First-principles data

Formula & Case & Theory & Remark & E$_b$ (>0 bound) vs. interstitial H at 8.6 Å in Si$_{0.5}$Ge$_{0.5}$, E$_F$ = E$_{VBM}$(Si$_{0.5}$Ge$_{0.5}$) [eV] & Dissociation energy to interstitial H 8.6 Å inside the Si$_{0.5}$Ge$_{0.5}$, Fermi level at the middle of the Si$_{0.5}$Ge$_{0.5}$ band gap [eV] & Energy to release H into an interstitial site 8.6 Å into Si$_{0.5}$Ge$_{0.5}$, Fermi level at the Si$_{0.5}$Ge$_{0.5}$ conduction-band minimum [eV] \\
\hline
Si_2Ge≡Ge• dangling bond with added H, near the SiO$_2$/relaxed Si$_{0.5}$Ge$_{0.5}$(001) interface & 0.6 Å into the Si0.5Ge0.5 from interface 2 & r2SCAN meta-GGA & one site in one model; a lower structure may be missing; the same calculation in HSE06 missed its lab check & 2.12 & 2.15 & 1.55 \\